Simulation summary

DFT-r2SCAN predicts that IrPt2 (P-3m1) has a resistivity times mean free path along worst axis of 4.70 ×10⁻¹⁶ Ω m².
r2SCAN+rVV10 gives C23H14O (P-1) an electron mass (at 15° from [011]) of 1.3 m_e, an electron mass (at 12° from [101]) of 3.7 m_e and an electron mass (at 17° from [11−1]) of 35 m_e.